DFT results

PBE0-D3(BJ) on r2SCAN+rVV10 geometries gives one Kr atom in amorphous phase of Y2Si2O7 (lowest-energy site in one cell, centered 2.44 Å from the nearest atom of the pristine glass, shortest contact Kr–O 2.82 Å) (remark: not checked against measurements; a learned potential made the glass; bonds of the glass change) an insertion energy (from the gas phase, negative when bound) of 0.88 eV.
PBEsol on r2SCAN geometries predicts that Pt_C in orthorhombic CMo2 [Pbcn] (remark: not checked against measurements) has a dissolution energy of Pt with bulk Pt and diamond as reference states of 5.44 eV.
optB86b-vdW on r2SCAN geometries gives In_i in hexagonal NNb [P-6m2] (remark: not checked against measurements; it pushes an atom of Nb off its site) an In defect formation energy (reference: elemental bulk In) of 13.93 eV.
PBEsol on r2SCAN geometries predicts that Mn_N in tetragonal NW2 [I41/amd] (remark: not checked against measurements; the host's order may not be its lowest) has a heat of solution of manganese (references: bulk Mn, N2) of 4.87 eV.
PBEsol on r2SCAN geometries predicts that K_Si in hexagonal Si2Ta [P6222] (element-rich limits at μi = μi(pure element) or where a vacancy formation energy reaches zero, other compounds neglected) (remark: not checked against measurements) has a defect formation energy of dissolved K, Ta-rich chemical potentials, bulk K reference of 5.77 eV and a defect formation energy of dissolved K, Si-rich chemical potentials, bulk K reference of 6.64 eV.
PBEsol on r2SCAN geometries predicts that interstitial Ni in amorphous AlN (charge state q = -1, electron chemical potential at midgap, average over the cells' most stable sites) (remark: not checked against measurements; a learned potential made the glass; charge or spin leaves the guest in some cells) has a solution energy with respect to elemental bulk Ni of 1.89 eV and an incorporation energy relative to an isolated Ni atom of -3.57 eV.
r²SCAN predicts that interstitial Bi in amorphous Ni60Nb40 (inserted into the largest voids, then relaxed, average over sites) (remark: not checked against measurements; a learned potential made the glass) has a solution energy with respect to elemental bulk Bi of 2.02 eV.
PBEsol on r2SCAN geometries predicts that interstitial Nb in amorphous W64B20N16 (inserted into the largest voids, then relaxed, average over sites) (remark: not checked against measurements; a learned potential made the glass) has a solution energy with respect to elemental bulk Nb of -0.19 eV.
r2SCAN+rVV10 on rescaled r2SCAN geometries predicts that B trapped at a vacancy of Ti in TiAlN2 [I41/amd] (B next to 3 N, one Al atom moved from its own site to a site of Ti, including the vacancy's formation, B taken from B2H6 with release of H2, removed Ti referred to the pure element) (remark: not checked against measurements) has a dissolution energy neglecting zero-point vibrations of 4.13 eV and an impurity solution energy after r2SCAN zero-point correction of 3.84 eV.
optB86b-vdW on r2SCAN geometries gives Ga_Si in cubic NiSi2 [Fm-3m] (element-rich limits at μi = μi(pure element) or where a vacancy formation energy reaches zero, other compounds neglected) (remark: not checked against measurements) a defect formation energy of dissolved Ga, Ni-rich chemical potentials, bulk Ga reference of -0.73 eV and a defect formation energy of dissolved Ga, Si-rich chemical potentials, bulk Ga reference of -0.23 eV.
r²SCAN predicts that Be_i in trigonal CTa2 [P-3m1] (remark: not checked against measurements) has a Be defect formation energy (reference: elemental bulk Be) of 1.93 eV.
RPBE on r2SCAN geometries predicts that interstitial Ga in amorphous ZrB2 (inserted into the largest voids, then relaxed, average over sites) (remark: not checked against measurements; a learned potential made the glass) has a solution energy with respect to elemental bulk Ga of 0.77 eV.